Relaxed structures from a DFT study of interstitial C at the perfect 60° dislocation in C (Fd-3m)

They can include metastable forms and reference structures, such as a clean host or a free molecule. Learned potentials proposed many of the starting structures, and made any amorphous part.

The defect in the dipole's cell (C577, charge -2), relaxed in r2SCAN:
577
Lattice="12.0139 -12.4428 -0.6618 14.2418 12.4428 0.4701 0 0 10.0687" pbc="T T T"
C 15.654 -0.239 -0.061
C 17.028 0.315 -0.064
C 12.996 -10.639 0.028
C 14.515 -10.136 0.045
C 10.164 -2.403 0.029
C 14.437 -2.344 0.022
C 11.534 -1.849 -0.01
C 15.835 -1.802 0.017
C 19.786 -1.411 -0.048
C 10.174 -10.08 0.064
C 10.261 -8.552 0.1
C 14.612 -8.587 0.076
C 16.123 -8.092 0.108
C 11.712 -8.046 0.083
C 11.737 -6.507 0.092
C 16.128 -6.517 0.112
C 8.879 -6.016 0.147
C 13.18 -5.989 0.082
C 17.609 -5.984 0.15
C 8.864 -4.513 0.131
C 13.138 -4.436 0.065
C 17.553 -4.402 0.129
C 10.256 -3.952 0.081
C 14.565 -3.909 0.062
C 18.706 -2.28 0.08
C 7.421 -2.125 0.141
C 7.447 -6.504 0.219
C 19.023 -3.809 0.165
C 7.205 -0.685 0.197
C 6.018 -4.053 0.324
C 21.15 -1.535 0.337
C 4.589 -4.486 0.391
C 6.044 -2.595 0.358
C 25.546 -0.252 0.441
C 21.404 -0.028 0.434
C 3.345 -1.872 0.522
C 22.815 0.373 0.468
C 22.974 1.892 0.55
C 3.585 -0.316 0.633
C 0.789 0.257 0.642
C 5.09 0.117 0.696
C 20.223 2.543 0.696
C 20.239 4.008 0.732
C 21.672 4.452 0.669
C 5.446 1.662 0.756
C 18.811 6.467 0.836
C 18.868 2.009 0.867
C 7.198 2.155 0.905
C 7.136 3.784 0.883
C 8.638 4.37 0.93
C 17.398 4.466 0.912
C 8.608 5.99 0.911
C 17.382 5.978 0.906
C 19.114 0.538 0.967
C 10.327 1.787 1.044
C 11.755 2.339 1.045
C 16.086 2.377 1.022
C 11.651 3.899 1.002
C 15.996 3.924 0.974
C 13.095 4.425 0.999
C 13.067 5.979 0.985
C 10.11 6.515 0.957
C 14.523 6.494 0.973
C 14.566 8.039 0.987
C 10.143 8.102 0.968
C 16.024 8.547 0.967
C 11.679 8.587 1.003
C 11.841 10.142 1.045
C 16.134 10.092 1.009
C 9.227 -0.337 1.146
C 10.577 0.227 1.132
C 14.699 1.837 1.069
C 13.337 10.639 1.057
C 13.497 -0.262 1.182
C 14.892 0.278 1.166
C 10.837 -10.617 1.303
C 12.316 -10.112 1.301
C 12.415 -8.568 1.331
C 13.895 -8.059 1.336
C 13.915 -6.506 1.344
C 10.984 -4.455 1.34
C 15.332 -4.422 1.341
C 12.394 -3.92 1.315
C 12.283 -2.362 1.271
C 16.63 -2.305 1.336
C 9.437 -1.92 1.285
C 13.677 -1.826 1.255
C 18.045 -1.727 1.345
C 17.826 -0.157 1.265
C 9.563 -8.034 1.38
C 9.588 -6.517 1.392
C 18.379 -6.498 1.435
C 11.016 -5.994 1.358
C 15.382 -5.99 1.357
C 8.161 -4.056 1.417
C 16.783 -3.876 1.363
C 8.125 -2.588 1.359
C 6.729 -6.015 1.518
C 6.735 -4.538 1.531
C 19.848 -4.291 1.464
C 21.427 -3.787 1.546
C 21.604 -2.206 1.612
C 3.899 -3.952 1.687
C 3.97 -2.432 1.739
C 5.369 -2.018 1.701
C 23.171 -1.76 1.658
C 23.41 -0.206 1.712
C 24.895 0.278 1.722
C 20.602 0.519 1.653
C 22.3 2.419 1.848
C 7.131 -0.625 1.897
C 5.667 -0.5 1.935
C 1.446 -0.273 1.892
C 2.959 0.225 1.914
C 20.872 1.996 1.885
C 22.366 3.931 1.893
C 3.186 1.768 1.964
C 4.775 2.24 2.011
C 4.848 3.815 2.041
C 19.528 4.488 2.043
C 6.377 4.317 2.109
C 19.527 5.972 2.057
C 7.856 6.517 2.142
C 8.033 1.687 2.227
C 18.176 2.441 2.2
C 9.415 3.864 2.219
C 18.12 3.967 2.154
C 10.885 4.412 2.243
C 15.262 4.436 2.234
C 10.853 5.987 2.228
C 15.239 5.977 2.221
C 12.336 6.499 2.244
C 16.671 6.497 2.181
C 16.706 8.017 2.2
C 8.335 0.153 2.303
C 12.53 1.821 2.329
C 16.827 1.878 2.298
C 9.513 2.291 2.26
C 13.939 2.354 2.31
C 13.84 3.909 2.264
C 12.38 8.055 2.257
C 13.871 8.562 2.26
C 14.001 10.113 2.3
C 15.48 10.62 2.296
C 11.334 -0.285 2.425
C 12.722 0.259 2.41
C 12.994 -10.638 2.547
C 14.45 -2.341 2.543
C 11.533 -1.85 2.513
C 15.864 -1.797 2.548
C 15.683 -0.236 2.472
C 17.082 0.331 2.468
C 10.163 -10.095 2.58
C 14.514 -10.133 2.563
C 10.255 -8.558 2.618
C 14.614 -8.583 2.594
C 16.128 -8.087 2.625
C 11.71 -8.049 2.6
C 11.736 -6.508 2.609
C 16.137 -6.506 2.63
C 13.182 -5.988 2.599
C 13.14 -4.434 2.582
C 17.582 -4.368 2.648
C 10.256 -3.954 2.603
C 14.572 -3.904 2.581
C 10.165 -2.404 2.551
C 18.976 -2.181 2.648
C 7.384 -2.046 2.571
C 7.447 -6.505 2.739
C 8.88 -6.019 2.674
C 17.626 -5.971 2.669
C 8.866 -4.52 2.659
C 19.089 -3.773 2.69
C 6.021 -4.033 2.836
C 20.879 -1.64 2.844
C 4.591 -4.474 2.904
C 6.042 -2.557 2.86
C 21.154 -0.115 2.909
C 3.354 -1.872 3.046
C 25.545 -0.253 2.963
C 22.72 0.327 2.965
C 22.945 1.869 3.067
C 3.612 -0.322 3.167
C 5.191 0.117 3.233
C 0.785 0.257 3.162
C 20.228 2.533 3.237
C 21.674 4.45 3.19
C 5.479 1.663 3.278
C 20.24 4.006 3.257
C 7.194 2.148 3.422
C 7.138 3.783 3.403
C 8.638 4.367 3.448
C 17.391 4.486 3.422
C 8.608 5.983 3.43
C 17.379 5.991 3.413
C 18.812 6.478 3.351
C 18.881 2.007 3.507
C 16.076 2.387 3.541
C 11.648 3.898 3.519
C 15.99 3.933 3.487
C 13.093 4.424 3.516
C 13.065 5.979 3.502
C 10.107 6.513 3.473
C 14.521 6.495 3.49
C 14.565 8.04 3.504
C 10.13 8.099 3.483
C 16.024 8.549 3.484
C 11.666 8.586 3.518
C 16.138 10.093 3.53
C 10.529 0.227 3.637
C 10.315 1.784 3.559
C 14.694 1.842 3.583
C 11.75 2.336 3.562
C 11.81 10.139 3.562
C 13.326 10.639 3.574
C 9.137 -0.358 3.654
C 13.497 -0.26 3.692
C 14.887 0.28 3.679
C 10.828 -10.622 3.819
C 12.313 -10.114 3.817
C 12.413 -8.568 3.848
C 12.395 -3.92 3.832
C 12.285 -2.362 3.785
C 16.687 -2.296 3.835
C 9.417 -1.905 3.793
C 13.68 -1.826 3.769
C 17.901 -0.17 3.81
C 13.896 -8.058 3.853
C 9.565 -8.036 3.898
C 9.591 -6.522 3.909
C 13.918 -6.504 3.86
C 11.017 -5.995 3.875
C 15.389 -5.985 3.874
C 10.986 -4.456 3.857
C 15.343 -4.414 3.856
C 8.142 -4.017 3.92
C 16.806 -3.863 3.877
C 8.089 -2.502 3.86
C 18.178 -1.701 3.866
C 18.383 -6.496 3.954
C 6.73 -6.004 4.032
C 6.732 -4.525 4.043
C 19.862 -4.3 3.991
C 21.412 -3.802 4.073
C 21.516 -2.232 4.122
C 3.907 -3.946 4.205
C 5.414 -2.009 4.226
C 23.131 -1.763 4.159
C 23.359 -0.221 4.213
C 24.875 0.275 4.229
C 20.622 0.485 4.191
C 19.138 0.59 4.197
C 3.993 -2.424 4.26
C 1.442 -0.272 4.403
C 2.949 0.225 4.423
C 20.902 2 4.404
C 22.31 2.418 4.367
C 22.37 3.932 4.411
C 5.765 -0.534 4.514
C 3.185 1.769 4.475
C 4.776 2.244 4.524
C 4.849 3.818 4.556
C 6.378 4.319 4.626
C 19.524 4.51 4.558
C 19.528 5.986 4.571
C 18.133 2.557 4.718
C 9.413 3.859 4.738
C 18.094 4.029 4.664
C 10.851 5.987 4.747
C 15.237 5.982 4.737
C 7.857 6.513 4.662
C 16.67 6.505 4.697
C 16.709 8.023 4.715
C 8.032 1.664 4.756
C 12.529 1.822 4.844
C 16.807 1.903 4.808
C 9.511 2.283 4.778
C 13.937 2.356 4.827
C 13.839 3.911 4.781
C 10.883 4.411 4.761
C 15.259 4.442 4.752
C 12.334 6.499 4.76
C 12.372 8.055 4.773
C 13.866 8.562 4.776
C 13.994 10.112 4.813
C 15.475 10.619 4.809
C 11.333 -0.285 4.934
C 8.389 0.11 4.892
C 12.724 0.261 4.919
C 14.453 -2.34 5.044
C 11.533 -1.848 5.024
C 15.869 -1.793 5.045
C 15.652 -0.231 4.971
C 17.015 0.327 4.968
C 12.994 -10.64 5.063
C 10.161 -10.098 5.099
C 14.516 -10.135 5.079
C 10.254 -8.56 5.135
C 14.614 -8.584 5.11
C 16.129 -8.087 5.142
C 11.709 -8.05 5.117
C 11.736 -6.508 5.125
C 16.138 -6.505 5.146
C 13.182 -5.987 5.115
C 13.141 -4.433 5.096
C 10.256 -3.95 5.115
C 14.574 -3.903 5.093
C 10.163 -2.401 5.063
C 8.88 -6.012 5.181
C 17.628 -5.969 5.185
C 8.864 -4.511 5.165
C 17.586 -4.363 5.165
C 19.095 -3.769 5.214
C 18.987 -2.169 5.193
C 7.421 -2.123 5.176
C 7.206 -0.684 5.232
C 7.449 -6.497 5.253
C 4.589 -4.479 5.425
C 6.019 -4.049 5.359
C 6.044 -2.592 5.393
C 20.87 -1.644 5.394
C 21.201 -0.118 5.44
C 25.534 -0.255 5.474
C 22.719 0.318 5.489
C 3.346 -1.872 5.556
C 22.945 1.865 5.586
C 3.586 -0.316 5.667
C 5.091 0.117 5.73
C 0.785 0.257 5.676
C 20.223 2.569 5.738
C 21.675 4.46 5.703
C 5.447 1.662 5.79
C 20.243 4.028 5.767
C 19.059 0.654 5.933
C 18.835 2.107 5.938
C 7.198 2.154 5.939
C 7.136 3.783 5.918
C 17.381 4.514 5.942
C 17.372 6.004 5.934
C 18.809 6.479 5.871
C 11.65 3.9 6.037
C 15.987 3.942 6.006
C 8.638 4.367 5.966
C 13.094 4.426 6.034
C 8.607 5.983 5.95
C 13.066 5.979 6.019
C 10.105 6.514 5.995
C 14.521 6.496 6.007
C 14.564 8.039 6.02
C 10.125 8.1 6.01
C 16.023 8.548 6
C 11.662 8.587 6.035
C 16.136 10.091 6.042
C 10.326 1.788 6.079
C 14.694 1.845 6.103
C 11.754 2.34 6.08
C 16.073 2.393 6.061
C 11.798 10.139 6.07
C 13.32 10.639 6.081
C 9.227 -0.336 6.181
C 13.501 -0.259 6.216
C 10.577 0.228 6.166
C 14.898 0.286 6.202
C 10.83 -10.621 6.334
C 12.313 -10.114 6.333
C 12.394 -3.919 6.346
C 12.285 -2.36 6.298
C 16.658 -2.285 6.323
C 9.437 -1.919 6.319
C 13.681 -1.823 6.281
C 17.851 -0.124 6.261
C 12.413 -8.568 6.364
C 13.895 -8.059 6.369
C 9.561 -8.035 6.413
C 9.588 -6.517 6.425
C 13.916 -6.505 6.375
C 11.016 -5.994 6.391
C 15.385 -5.987 6.389
C 10.984 -4.454 6.373
C 15.338 -4.415 6.368
C 16.793 -3.864 6.385
C 8.126 -2.586 6.394
C 18.119 -1.7 6.372
C 18.379 -6.498 6.472
C 19.85 -4.29 6.515
C 8.162 -4.053 6.452
C 6.731 -6.008 6.553
C 6.736 -4.533 6.566
C 21.411 -3.789 6.606
C 3.899 -3.95 6.723
C 21.544 -2.213 6.665
C 5.37 -2.017 6.736
C 23.147 -1.762 6.671
C 23.367 -0.216 6.732
C 24.876 0.275 6.745
C 20.521 0.518 6.659
C 3.971 -2.432 6.774
C 7.132 -0.625 6.933
C 1.446 -0.274 6.923
C 2.959 0.224 6.947
C 20.863 1.992 6.91
C 22.29 2.413 6.876
C 22.363 3.931 6.924
C 5.668 -0.5 6.97
C 3.187 1.768 6.997
C 4.775 2.24 7.045
C 4.848 3.815 7.075
C 6.377 4.317 7.143
C 19.525 4.507 7.075
C 19.529 5.983 7.091
C 18.152 2.545 7.22
C 18.095 4.029 7.168
C 7.854 6.518 7.182
C 16.668 6.503 7.22
C 16.705 8.02 7.236
C 8.336 0.153 7.338
C 8.033 1.687 7.262
C 16.831 1.907 7.323
C 9.513 2.292 7.295
C 13.938 2.356 7.346
C 9.415 3.863 7.255
C 13.839 3.911 7.299
C 10.885 4.413 7.278
C 15.259 4.442 7.271
C 10.852 5.988 7.265
C 15.237 5.98 7.257
C 12.336 6.499 7.277
C 12.377 8.055 7.288
C 13.87 8.562 7.29
C 14 10.112 7.324
C 15.48 10.619 7.324
C 12.725 0.26 7.444
C 12.53 1.822 7.364
C 11.536 -1.849 7.545
C 11.336 -0.284 7.459
C 15.707 -0.226 7.504
C 17.137 0.356 7.504
C 12.994 -10.639 7.578
C 10.162 -10.09 7.612
C 14.512 -10.135 7.595
C 10.255 -8.556 7.65
C 14.611 -8.586 7.627
C 11.709 -8.048 7.633
C 11.736 -6.507 7.641
C 13.181 -5.988 7.631
C 13.139 -4.434 7.612
C 10.258 -3.952 7.637
C 14.569 -3.904 7.607
C 10.166 -2.403 7.584
C 14.444 -2.335 7.555
C 7.384 -2.046 7.606
C 15.852 -1.792 7.555
C 16.123 -8.091 7.658
C 16.13 -6.515 7.662
C 8.881 -6.017 7.707
C 17.612 -5.981 7.7
C 8.867 -4.519 7.693
C 17.563 -4.388 7.678
C 19.034 -3.761 7.71
C 18.755 -2.224 7.653
C 7.45 -6.503 7.772
C 4.591 -4.475 7.941
C 6.021 -4.033 7.871
C 6.042 -2.557 7.895
C 21.043 -1.59 7.959
C 25.546 -0.253 7.985
C 21.16 -0.101 7.963
C 22.72 0.351 7.995
C 3.353 -1.873 8.08
C 22.946 1.876 8.097
C 3.611 -0.323 8.2
C 0.785 0.257 8.189
C 20.196 2.519 8.246
C 21.673 4.454 8.219
C 5.191 0.117 8.268
C 5.479 1.663 8.312
C 20.246 4.004 8.28
C 18.84 2.07 8.389
C 7.138 3.783 8.438
C 18.812 6.477 8.388
C 7.194 2.149 8.457
C 15.992 3.933 8.524
C 8.638 4.369 8.484
C 17.391 4.489 8.461
C 8.607 5.988 8.466
C 13.066 5.979 8.537
C 17.378 5.992 8.456
C 10.108 6.515 8.512
C 14.522 6.495 8.526
C 14.566 8.039 8.538
C 10.136 8.103 8.525
C 16.025 8.547 8.52
C 11.676 8.587 8.549
C 10.316 1.784 8.594
C 14.698 1.842 8.617
C 11.751 2.336 8.597
C 16.081 2.386 8.573
C 11.649 3.898 8.555
C 13.095 4.424 8.552
C 11.838 10.141 8.578
C 16.137 10.091 8.564
C 13.336 10.638 8.591
C 9.138 -0.358 8.689
C 13.503 -0.259 8.724
C 10.531 0.226 8.672
C 14.897 0.281 8.711
C 10.837 -10.616 8.849
C 12.315 -10.112 8.849
C 12.287 -2.361 8.817
C 16.58 -2.32 8.846
C 9.418 -1.905 8.827
C 13.68 -1.824 8.799
C 12.414 -8.568 8.881
C 13.893 -8.061 8.886
C 9.564 -8.036 8.931
C 9.591 -6.522 8.943
C 13.912 -6.509 8.893
C 11.017 -5.995 8.909
C 15.376 -5.996 8.906
C 10.987 -4.456 8.891
C 15.323 -4.432 8.887
C 12.396 -3.92 8.865
C 16.761 -3.89 8.901
C 8.089 -2.503 8.895
C 17.958 -1.789 8.851
C 17.928 -0.216 8.897
C 18.375 -6.497 8.986
C 19.84 -4.268 9.017
C 8.142 -4.018 8.954
C 6.73 -6.009 9.066
C 6.731 -4.529 9.078
C 21.452 -3.769 9.116
C 21.731 -2.186 9.149
C 3.907 -3.949 9.242
C 23.224 -1.765 9.189
C 23.407 -0.202 9.239
C 3.991 -2.426 9.295
C 5.413 -2.01 9.261
C 24.893 0.281 9.255
C 20.681 0.509 9.283
C 1.441 -0.272 9.435
C 20.868 1.994 9.433
C 22.298 2.42 9.396
C 22.366 3.931 9.441
C 5.765 -0.535 9.549
C 2.949 0.224 9.456
C 3.184 1.768 9.509
C 19.357 -0.055 9.642
C 4.775 2.243 9.558
C 4.846 3.816 9.59
C 19.526 4.492 9.587
C 19.528 5.974 9.606
C 18.168 2.471 9.687
C 18.108 3.982 9.695
C 6.376 4.32 9.659
C 7.855 6.526 9.692
C 16.674 6.495 9.738
C 8.032 1.664 9.79
C 16.822 1.879 9.833
C 9.511 2.283 9.813
C 9.413 3.86 9.772
C 13.842 3.909 9.817
C 10.885 4.411 9.795
C 15.264 4.436 9.788
C 10.853 5.987 9.781
C 15.24 5.977 9.775
C 12.337 6.499 9.795
C 16.71 8.018 9.755
C 12.381 8.055 9.806
C 13.87 8.562 9.809
C 13.999 10.112 9.844
C 15.475 10.619 9.842
C 8.389 0.109 9.926
C 12.532 1.821 9.88
C 13.941 2.354 9.862
C 11.334 -0.286 9.968
C 12.725 0.259 9.952
